Calculated properties

Q: What does DFT-PBEsol give for Ca2 P2 Pt5 [No. 123]?
A: The N(E) within ~0.4 eV of EF is 0.318 states/eV per atom.